Calculated properties

## first transition state in the aqueous cleavage of the Si-O bond of Si(OSiH3)(OH)2-OSiH3 (a cluster model of SiO2) by HF with acetic acid, 3 further explicit waters, etchant at 1 mol/L, its parts already together, associative path; at this point: Si-F forms
ωB97M-V/SMD//B3LYP-D4 results
Wiberg bond index of the Si–O bond to the leaving group: 0.72
IAO-derived charge of the silicon center: 1.91 e
IAO partial charge of the leaving oxygen atom: -1.01 e
Wiberg bond order (WBO) of the forming silicon–fluorine bond: 0.20

## clean Cu(111) vs. amorphous SiO₂ with 4.1 OH/nm², initial uptake of methoxo(methyl)bis(methylcyclopentadienyl)hafnium after the inhibitor 3-hexyne (100 Pa; a full layer wherever it stays), precursor pressure of 10 Pa
transition-state theory on rev-vdW-DF2//r2SCAN+rVV10 (no better than guessing on published processes) results
remark: this method missed its lab check on sticking probabilities; first steps on ideal surfaces, not a film's selectivity; one patch of a glass that a learned potential made; the limits are for a further step that takes 1 s or no time; the reference surface relaxed to a lower form; the slab has a lower form; this approach missed its lab check on selectivity; uptake on Cu(111) is rough
lower limit of log10 of the uptake-rate ratio Cu(111)/SiO₂ at 150 °C: -11.7
lower limit of log10 of the uptake-rate ratio Cu(111)/SiO₂ at 350 °C: -8.3
orders of magnitude by which uptake on Cu(111) is faster than on SiO₂ at 150 °C, upper limit: -3.4
orders of magnitude by which uptake on Cu(111) is faster than on SiO₂ at 350 °C, upper limit: -2.7

## gas-phase reaction SiCl3OCH3 → SiCl3OCH2 + H
ωB97M-V//PBE0-D3(BJ) results
remark: not checked against measurements
reaction enthalpy at 298 K: 411.9 kJ/mol

## bare Ru(0001), reaction Hf(NEtMe)4 → C12H31HfN4* + H* (by C-H scission; Hf(NEtMe)4 = tetrakis(ethylmethylamido)hafnium) at a full inhibitor layer of acetylacetone (enol) (bound by Hacac → C5H7O2* + ½ H2; 2.5 per nm²), 1.57 nm² cell
rev-vdW-DF2//r2SCAN+rVV10 results
remark: not checked against measurements; an unconfirmed saddle; the inhibitors move aside, over an unknown barrier
ΔE_TS (vs. separated reactants): 0.81 eV
E_a from the adsorbed state: 1.81 eV
shift of the transition-state energy by the inhibitor, inhibited less uninhibited surface, each at its best site: 3.52 eV

## tBuOH adsorbed on bare Ir(111), coverage 0.98 per nm², intact
vdW-DF2 results
shortest O-Ir bond length between adsorbate and surface: 2.45 Å

## polar orthorhombic (Pca21) Hf0.5Zr0.5O2 with Gd on 6.25% of the cation sites and compensating vacancies on 1.56% of the O sites, clamped to the polar phase's (111) plane at -1% biaxial strain, in its own lowest orientation, one quasi-random Hf15Zr15Gd2O63 cell
r2SCAN+rVV10 results
remark: not checked against measurements
shortest axis of the pseudocubic unit cell: 5.043 Å
pseudocubic lattice parameter b_pc, with a_pc ≤ b_pc ≤ c_pc: 5.087 Å
longest edge of the pseudocubic cell: 5.240 Å

## gas-phase dissociative electron attachment e⁻ + Ga(CH2Ph)Cl2 → Ga(CH2Ph)Cl + Cl⁻
PBE0-D3(BJ)//ωB97X-D3(BJ) results
remark: not checked against measurements
thermochemical reaction threshold ΔE(0 K): 0.69 eV

## the reaction Al(CH3)Cl2* → AlCl2* + CH3* on Al-terminated γ-TiAl(110)
optB88-vdW//rev-vdW-DF2 results
remark: this method puts whole depositions too far uphill
reaction energy relative to isolated adsorbed species, without coadsorbate interactions: 0.34 eV

## gaseous SnMeBr, name: bromo(methyl)tin
r2SCAN-D4//ωB97X-D3(BJ) results
remark: not checked against measurements
VIE: 8.50 eV
adiabatic ionization energy (AIE): 8.27 eV
vertical EA: 1.17 eV
EA_adiab: 1.35 eV
vertical detachment energy of the anion: 1.41 eV

## amorphous In-Ga-Zn oxide (In:Ga:Zn = 2:2:1), O atom (bonded to 3 In and 1 Ga at 1.86 to 2.41 Å), defect-free, quenched sample 8
r²SCAN results
remark: such values missed their lab check; a learned potential made the glass
¹⁷O quadrupole coupling C_Q (eQV_zz/h): -2.96 MHz
η_Q: 0.70

## second intermediate in the aqueous cleavage of the Si-N bond of Si(NH2)2F-NHSiH3 (a cluster model of silicon nitride) by F⁻, 6 further explicit waters, etchant at 1 mol/L, associative path; at this point: adduct
B3LYP-D4/C-PCM results
Si-N bond distance (bond to the leaving group): 1.774 Å
d(Si–O) of the new bond: 1.767 Å
bond angle between the newly attached and departing groups: 92 deg

## amorphous InGaO_x (In/Ga = 3/1), In atom (with a share of the trapped electrons; neighbours O at 2.15, 2.21, 2.32, 2.44 and 2.62 Å; nearest metal Ga at 2.66 Å; 1.79 Å from the defect) at an O vacancy (charge 0; the missing O was bonded to 3 In and 1 Ga; nearest metals Ga at 1.5 Å, In at 1.8 Å, In at 2.4 Å, In at 3.3 Å and Ga at 3.3 Å)
r²SCAN results
remark: a learned potential made the glass
gain ΔN_s in sphere-integrated s-state occupation, referenced to the same atom in the defect-free system: 0.12

## clean AlN(101̄0) surface, reaction Si (adatom) + Al (top layer) → Si (top layer) + Al (adatom) (an adatom's exchange into the top layer), 1.23 nm² surface cell
r2SCAN+rVV10 results
ΔZPE‡: -0.01 eV
zero-point energy correction to the reaction energy: 0.01 eV

## clean (110) surface of tungsten, reaction HfCpCl3 → C5H4Cl3Hf* + H* (by C-H scission; HfCpCl3 = trichloro(cyclopentadienyl)hafnium), 1.13 nm² supercell, gas pressure 10 Pa
transition-state theory on r2SCAN+rVV10 results
remark: this method missed its lab check on sticking probabilities; a lower path may exist; the adsorbed molecule has a nearly broken bond; with estimated vibrations
Arrhenius activation energy E_a with the adsorbed state as initial state, T = 250 °C: 0.38 eV
log10(A / s⁻¹) for the reaction from the adsorbed state at 250 °C: 12.7
common logarithm of the forward reaction rate coefficient (per second, from the adsorbed state) at 250 °C: 9.0

## zincblende Si₀.₅Ge₀.₅ in F4̄3m, #216, B–vacancy defect pair (B_Ge–V_Si), ordered-alloy cell, N↑ − N↓ equivalent to 0 μB with defect charge +1 and 1 μB with defect charge 0
DD-r2SCAN results
remark: such values missed their lab check
vertical optical emission energy, conduction band to defect, charge +1 before capture: 0.91 eV
E_abs for hole photoemission to the valence band from q = +1 (vertical): 0.19 eV

## CH3C(CH2)CH3 adsorbed on Al-terminated θ-CuAl2(001)
rev-vdW-DF2 results
remark: this method missed its lab check on binding energies
adsorption Gibbs free energy ΔG_ads(T, p) at T = 200 °C and p = 10 Pa, harmonic approximation: 0.33 eV
adsorption Gibbs free energy ΔG_ads(T, p) at T = 300 °C and p = 10 Pa, harmonic approximation: 0.60 eV
adsorption Gibbs free energy ΔG_ads(T, p) at T = 400 °C and p = 10 Pa, harmonic approximation: 0.87 eV

## silanol-terminated SiO₂ (α-cristobalite, (101) face) with 4.9 single ≡Si–OH sites per nm², N atom (in a molecule with no bond to the surface; bonded to 2 H and C; accepting an H bond from O, donating an H bond to O) of intact adsorbed aniline, θ = 0.61 nm⁻²
HSE06 ΔSCF on r2SCAN+rVV10 geometries results
remark: not checked against measurements
ΔE_B(N 1s) relative to N bound to 2 H and C in aniline vapor: 0.02 eV

## InSr in Fdd2, #43, relaxed using the r2SCAN functional, c the shortest axis and b the longest
LAK results
remark: its Fermi surface is small, so slight doping could change this greatly
specific Sharvin conductance, (001) plane: 0.0356 ×10¹⁵ S/m²
specific Sharvin conductance, (100) plane: 0.0598 ×10¹⁵ S/m²
specific Sharvin conductance, (010) plane: 0.0435 ×10¹⁵ S/m²
specific Sharvin conductance, (110) plane: 0.0582 ×10¹⁵ S/m²
specific Sharvin conductance, (101) plane: 0.0487 ×10¹⁵ S/m²
specific Sharvin conductance, (011) plane: 0.0369 ×10¹⁵ S/m²

## reaction Mo(CH2CHCHCH2)3(g) + 3 chd(g) → Mo(s) + 3 cyclo[CH2CH2CH2CH2CHCH](g) + 3 CH2CHCCH(g), chd: 1,3-cyclohexadiene
ωB97M-V with measured sublimation enthalpies results
remark: this method missed its lab check
enthalpy of reaction at 298 K: 1.35 eV

## RuAl (ruthenium aluminide) in Pm3̄m, #221, freestanding 0.96-nm-diameter nanowire oriented along the [111] direction, 28-atom Al₁₄Ru₁₄ repeat unit
PBEsol on rescaled r2SCAN geometries results
remark: functionals differ widely on its moments
DOS at E_F: 1.13 states/(eV atom)

## C on Se's site beside a vacancy of Se in the same plane in free-standing monolayer 2H-WSe2
rev-vdW-DF2 results
remark: a lower bound, as the guest's own compounds aren't counted; not checked against measurements
formation energy of the neutral defect under W-rich conditions, with C from graphite: 4.13 eV
formation energy of the neutral defect under Se-rich conditions, with C from graphite: 5.61 eV

## Al(CH3)2F adsorbed on Rh(211)
rev-vdW-DF2 results
remark: some starts fell apart, so it may be short-lived
ΔE_ZPE upon adsorption: 0.01 eV
adsorbate net charge from Bader charge analysis: 0.73 e
Δφ on adsorption at 1.07 nm² per adsorbate: -0.06 eV
wavenumber of the stiffest harmonic adsorbate mode: 3005 cm-1

## Co-doped antipolar orthorhombic Pbca Hf₀.₅Zr₀.₅O₂ with 6.25% Co on the cation sites and 3.12% charge-compensating O vacancies on the O sites, fully relaxed Hf₁₅Zr₁₅Co₂O₆₂ supercell, one special quasi-random structure
HSE06 on r2SCAN+rVV10 geometries results
remark: not checked against measurements
total energy relative to the ferroelectric orthorhombic phase (Pca21): -7.5 meV per formula unit

## an isolated pair of neutral Li and Lu atoms, lowest electronic state found, head-on collision, by centre-of-mass energy
scalar-relativistic PBE0 results
remark: not checked against measurements
classical turning point at 1 eV: 1.933 Å
classical turning point at 3 eV: 1.637 Å
classical turning point at 10 eV: 1.295 Å
classical turning point at 30 eV: 1.020 Å
classical turning point at 100 eV: 0.740 Å
classical turning point at 300 eV: 0.526 Å

## ZrN (zirconium nitride) in Fm3̄m, #225, Cu diffusion via vacancies, substitutional on the N site, paired with V_N
RPBE on r2SCAN geometries results
remark: not checked against measurements; activation energies built on it missed their lab check
migration barrier in all three dimensions: 2.81 eV
peak energy of the highest impurity–vacancy exchange step, measured from the most strongly bound impurity–vacancy pair: 2.76 eV

## hydrogen interstitial defect in amorphous In-Ga-Zn oxide of metal composition In:Ga:Zn = 1:1:4, O bonded to In ×1, Ga ×1 and Zn ×2, mean of such sites
r²SCAN results
remark: a learned potential made the glass; not checked against measurements
relative site energy versus the average O site (q = +1): 0.16 eV

## amorphous InGaZnO4, In atom (bonded to 5 O and 1 H; to 5 O without the defect; 1.92 Å from the defect) at an O vacancy holding one H (charge +1; as H on metal; the missing O was bonded to 1 In, 1 Ga and 1 Zn; nearest metals In at 1.9 Å, Ga at 2.3 Å, Zn at 2.4 Å, In at 2.8 Å and In at 3.4 Å)
r²SCAN results
remark: such values missed their lab check, which had only other elements; a learned potential made the glass
quadrupole coupling constant C_Q of ¹¹⁵In: -76 MHz
η_Q: 0.75

## aqueous-phase reaction between CH₃C(O)OOH and SiH(GeH₃)₃ forming CH₃COOH and SiH(GeH₃)₂(OGeH₃), un-ionized molecules at 1 M in pure water, without explicit solvation
PBE0-D3(BJ)/SMD//B3LYP-D4 results
remark: checked against only a few measurements
ΔG_rxn at 25 °C: -387.6 kJ/mol

## the aqueous cleavage of the Y-O bond of YCl2(H2O)-OY(OH)2(H2O) (a cluster model of Y2O3) by F⁻, 3 further explicit waters, etchant at 1 mol/L, a path on which the metal first binds the new group
r2SCAN-D4/SMD//B3LYP-D4 results
remark: this method missed its lab check; the metal has fewer neighbors than in many solids, so may react far more easily than its film; the metal may hold too few waters; ωB97M-V's barriers on metals are below measured ones; forms with a further bridge, which can be much lower, were left out
maximum Gibbs energy rise from the reactants or any minimum to a later transition state at 25 °C: 46.3 kJ/mol
log10 k (Eyring, per bond, k in s⁻¹, 25 °C, 1 M etchant): 4.7

## m-hafnium oxide, Mg–vacancy defect pair (Mg_Hf–V_O), lowest formation energy configuration for each q
r²SCAN results
remark: not checked against measurements
lowest principal value of the force dipole tensor at defect charge q = 0 (positive when it dilates the crystal): -6.2 eV
median of the three elastic dipole tensor eigenvalues for the defect with charge 0 (positive when the crystal tends to expand): -2.6 eV
largest principal value of the elastic dipole tensor in charge state 0 (positive for lattice expansion): 1.5 eV

## porous organosilicate glass (SiCOH) with two methyl groups to three Si (modelled as Si27C18O45H54), reaction Si-O + NH3 → Si-NH2 + H-O of one molecule with one Si-O bond, lowest found in a search over such bonds
PBE0-D3(BJ) on r2SCAN+rVV10 geometries results
remark: the same calculation in r2SCAN+rVV10 missed its lab check on reaction energies; the glass is a bond-switching model
E(product) − E(empty glass) − E(free molecule): 0.12 eV

## Ta₂Si (ditantalum silicide) in I4/mcm, #140, ideal stoichiometry
r2SCAN + transition-state theory with r2SCAN vibrations results
remark: this method missed its lab check on diffusion in compounds; a lower path may exist
E_a of Ta net-transport diffusivity (not tracer) at 300 °C, ∥ c: 5.83 eV
log10 of the mass-transport (non-tracer) diffusion coefficient of Ta along the c axis in cm²/s at 100 °C: -79.7
log10 of the mass-transport (non-tracer) diffusion coefficient of Ta along the c axis in cm²/s at 300 °C: -52.3
log10 of the mass-transport (non-tracer) diffusion coefficient of Ta along the c axis in cm²/s at 400 °C: -44.7
c-axis diffusion prefactor D_0 for net mass transport of Ta (non-tracer): 0.09 cm²/s
ΔV* for Ta diffusion ∥ c (net transport, not tracer): 1.09 atomic volumes